r2SCAN shifted to the HSE06 gap predicts that Rb$_3$Li$_2$AuF$_9$ in No. 164 has a long-wavelength refractive index of 1.62, an electronic part of the relative permittivity (ε$_{el}$) of 2.61, a n at 589 nm of 1.79, an optical anisotropy Δn in the long-wavelength limit of 0.027, a refractive-index anisotropy at 589 nm of 0.316 and a direct optical absorption onset E$_{onset}$ at 1 μm⁻¹ of 2.09 eV.
r2SCAN+rVV10 shifted to the HSE06 gap gives In(TeO$_3$)Br in No. 14 a long-wavelength refractive index of 2.07, an electronic part of the relative permittivity (ε$_{el}$) of 4.30, a n at 589 nm of 2.14, an optical anisotropy Δn in the long-wavelength limit of 0.174, a refractive-index anisotropy at 589 nm of 0.190 and an Abbe number V$_d$ of 25.
r2SCAN shifted to the HSE06 gap predicts that AgGaGe$_2$O$_6$ in No. 15 has a long-wavelength refractive index of 1.76, an electronic part of the relative permittivity (ε$_{el}$) of 3.11, a n at 589 nm of 1.79, an optical anisotropy Δn in the long-wavelength limit of 0.038, a refractive-index anisotropy at 589 nm of 0.038 and an Abbe number V$_d$ of 34.
r2SCAN shifted to the HSE06 gap gives InCr$_3$Te$_3$ in No. 176 a long-wavelength refractive index of 3.64, an electronic part of the relative permittivity (ε$_{el}$) of 13.3, a n at 589 nm of 3.47, an optical anisotropy Δn in the long-wavelength limit of 0.170, a refractive-index anisotropy at 589 nm of 0.019 and a direct optical absorption onset E$_{onset}$ at 1 μm⁻¹ of 1.10 eV.
r2SCAN shifted to the HSE06 gap gives Ag$_3$BiO$_3$ in No. 80 a long-wavelength refractive index of 2.57, an electronic part of the relative permittivity (ε$_{el}$) of 6.58, a n at 589 nm of 2.78, an optical anisotropy Δn in the long-wavelength limit of 0.001, a refractive-index anisotropy at 589 nm of 0.003 and a direct optical absorption onset E$_{onset}$ at 1 μm⁻¹ of 2.70 eV.
r2SCAN+rVV10 shifted to the HSE06 gap predicts that Rb$_3$AuCl$_2$ in No. 139 has a long-wavelength refractive index of 1.77, an electronic part of the relative permittivity (ε$_{el}$) of 3.15, a n at 589 nm of 1.85, an optical anisotropy Δn in the long-wavelength limit of 0.033, a refractive-index anisotropy at 589 nm of 0.059 and an Abbe number V$_d$ of 12.
r2SCAN shifted to the HSE06 gap gives Ho$_3$YN$_4$ in No. 221 (remark: 4f levels left out) a long-wavelength refractive index of 3.01, an electronic part of the relative permittivity (ε$_{el}$) of 9.04, a n at 589 nm of 2.96, a direct optical absorption onset E$_{onset}$ at 1 μm⁻¹ of 1.31 eV, a computed absorption onset relative to the band gap of 0.36 eV and a direct optical absorption onset E$_{onset}$ at 10 μm⁻¹ of 1.46 eV.
r2SCAN+rVV10 shifted to the HSE06 gap gives LiTl$_2$RhBr$_6$ in No. 164 a long-wavelength refractive index of 2.19, an electronic part of the relative permittivity (ε$_{el}$) of 4.78, a n at 589 nm of 2.30, an optical anisotropy Δn in the long-wavelength limit of 0.055, a refractive-index anisotropy at 589 nm of 0.070 and a direct optical absorption onset E$_{onset}$ at 1 μm⁻¹ of 2.85 eV.